Si: the Si(001) surface with 3 O added, structure ad2bbe / PBEsol / energy change from the start 0.30 eV